First-principles data

- ZrNbCN (space group P4/mmm): DFT (PBE) density of states N(E) averaged over approximately EF ± 0.2 eV 0.375 states/eV per atom, average vF 7.601 10⁵ m/s
- NaSb (space group P6_3/mmc), NiAs-type starting geometry: optB88-vdW (remark: doubtful) density of states N(E) averaged over approximately EF ± 0.2 eV 0.561 states/eV per atom, average vF 3.350 10⁵ m/s